Y2AgGe (P21/m) was studied in r2SCAN meta-GGA, where its field gradient Vzz (Ag) equals 13.9 ×10²¹ V/m², its field gradient's asymmetry (Ag) equals 0.52, its field gradient Vzz (Ge) equals 0.98 ×10²¹ V/m², its field gradient's asymmetry (Ge) equals 0.41, its quadrupole coupling size (Ge) equals 4.66 MHz and its highest NQR line (Ge) equals 0.766 MHz.

Within r²SCAN shifted to the HSE06 gap, Ca2(O2)Cl3 (C2/m) is found to have a refractive index at 589 nm (at 40° from a) of 1.61, a refractive index at 589 nm (at 49° from c) of 1.65 and a refractive index at 589 nm (along b) of 1.71.

LaCr4Am3O12 (Pm) was studied in r²SCAN+U, where its hole mass (along b) equals 2.1 m_e, its hole mass (at 5° from c) equals 8.9 m_e and its hole mass (at 5° from the normal to the bc plane) equals 10 m_e.

Within r2SCAN meta-GGA, Fe3Rh4Ir2 (C2/m) is found to have a sizes of spin moments (with spin-orbit coupling, Fe) of 3.19 μB.

Within r2SCAN meta-GGA, HfCo4Zn8 (I4/mmm) is found to have a formation energy of -0.10 eV/atom.

FrTmHgSe3 (Cmcm) was studied in r²SCAN+rVV10, where its electron density of states mass equals 0.26 m_e, its effective density of conduction states at 300 K equals 3.3e+18 per cm³, its distance to the next conduction band equals 0.86 eV, its hole mass equals 0.67 m_e, its hole density of states mass equals 1.1 m_e and its effective density of valence states at 300 K equals 3e+19 per cm³.

CaMg3O4 (Cmmm) was studied in HSE06 hybrid DFT, where its calculated least direct gap equals 5.81 eV and its calculated band gap with spin-orbit coupling equals 5.80 eV.

Mg4Zn (I4/m) was studied in r2SCAN meta-GGA (remark: metallic, and in good metals electrons carry most of the heat), where its bulk over shear modulus equals 3.64, its longitudinal sound speed equals 4.74 km/s, its transverse sound speed equals 2.13 km/s, its mean sound speed equals 2.40 km/s, its Debye temperature equals 261 K and its minimum lattice thermal conductivity equals 0.67 W/(m K).

Y4Mg5 (I4/mmm) was studied in r2SCAN meta-GGA, where its nearest neighbours (Mg–Mg) equals 3.18 Å and its nearest neighbours (Y–Mg) equals 3.20 Å.

Within r2SCAN meta-GGA, CeCrGe3 (P63/mmc) is found to have a states at the Fermi level of 0.34 per eV per atom.

Within r2SCAN meta-GGA, ZrTaN (P4/nmm) is found to have a field gradient Vzz (Zr) of -8.87 ×10²¹ V/m², a field gradient's asymmetry (Zr) of 0.00, a quadrupole coupling size (Zr) of 37.8 MHz, a highest NQR line (Zr) of 11.3 MHz, a field gradient Vzz (Ta) of -9.24 ×10²¹ V/m² and a field gradient's asymmetry (Ta) of 0.00.

Within r2SCAN meta-GGA, V (P63/mmc) is found to have a mean Bader charge (V) of 0.00 e.

Within r2SCAN meta-GGA, CsNa2NpO5 (Immm) is found to have a quadrupole coupling size (Na) of 3.28 MHz, a highest NQR line (Na) of 1.69 MHz, a field gradient Vzz (Np) of -50.6 ×10²¹ V/m² and a field gradient's asymmetry (Np) of 0.07.

Sc2Fe2Ga2C (C2/m) was studied in r2SCAN meta-GGA, where its field gradient Vzz (Ga) equals -5.70 ×10²¹ V/m², its field gradient's asymmetry (Ga) equals 0.68, its quadrupole coupling size (Ga) equals 23.6 MHz, its highest NQR line (Ga) equals 12.6 MHz, its field gradient Vzz (C) equals -1.53 ×10²¹ V/m² and its field gradient's asymmetry (C) equals 0.53.

CuCo5O8 (R-3m) was studied in r²SCAN+U, where its volume equals 9.6 Å³/atom.

Within r²SCAN+rVV10, BiSbTe2S (R3m) is found to have a gap slope with pressure of -129 meV/GPa, a calculated gap slope with log volume of 3.66 eV, a calculated least direct gap slope with log volume of 3.66 eV and a hydrostatic bulk modulus of 28.3 GPa.